Formula & Case & Theory & Remark & Result \\
\hline
interstitial O in amorphous InGaZnO4 of low density (5.24 g/cm³) & at a site where it rests at charge 0 as a peroxide ion, with O bonded to Ga at 1.93 Å, In at 2.28 Å, and O bonded to Zn at 1.96 Å, In at 2.22 Å & r2SCAN & a learned potential made the glass; not checked against measurements, and a related check on crystals missed; a single hole may be bound too weakly; one site in one model; a lower form of another sort isn't counted & (0/-) acceptor level below the conduction band 0.50 eV; (-/2-) double acceptor level below the conduction band 0.89 eV; (0/-) acceptor level above the valence band 0.77 eV; (-/2-) double acceptor level above the valence band 0.38 eV \\
Cr_B in free-standing monolayer h-BN & - & dielectric-dependent range-separated hybrid r2SCAN & the conduction band edge is a weakly bound state; such values missed their lab check & (+/0) donor level below the conduction band 6.89 eV; (0/-) acceptor level below the conduction band 1.64 eV \\